pyrochlore Lu2Zr2O7 [Fd-3m]; HSE06+BSE; optical reflectivity at a wavelength of 589 nm 12.80 %; n(589 nm) 2.114
HfScAs (hafnium scandium arsenide) [Pmm2, #25]; GGA-PBEsol; optical reflectivity at a wavelength of 589 nm 46.56 %; n(589 nm) 3.061; n(193 nm) 1.786; k at 193 nm 2.452
Pd<sub>3</sub>Al intermetallic [P4/mbm, #127]; GGA-PBEsol; optical reflectivity at a wavelength of 589 nm 62.56 %; n(589 nm) 3.274; k at 193 nm 1.483
SrAu<sub>4</sub>In intermetallic [F-43m, #216], K dopant on a Sr site (K<sub>Sr</sub>), with 25% potassium; r²SCAN (remark: doubtful: the k-mesh, or the interpolation on it, may be too coarse); optical reflectivity at a wavelength of 589 nm 65.78 %; n(589 nm) 2.127; k at 589 nm 3.884
Ag<sub>4</sub>TeSe<sub>5</sub> [I4/m, #87]; GGA-PBEsol; optical reflectivity at a wavelength of 589 nm 63.38 %; n(589 nm) 2.522; k at 589 nm 3.892; n(193 nm) 1.091; k at 193 nm 1.606
Mn<sub>3</sub>WO<sub>6</sub> (manganese tungsten oxide) [R-3, #148], Ta dopant on a W site (Ta<sub>W</sub>) (site 1 of 2), site fraction 1/4; r²SCAN (remark: not the ground state; doubtful: two programs disagree under PBEsol); optical reflectivity at a wavelength of 589 nm 19.00 %; k at 589 nm 0.915; k at 193 nm 0.965
Ca<sub>2</sub>AgCu<sub>3</sub>P<sub>4</sub> (calcium silver copper phosphide) [P-4m2, #115]; r²SCAN; optical reflectivity at a wavelength of 589 nm 28.12 %; n(589 nm) 2.752; n(193 nm) 1.574; k at 193 nm 1.897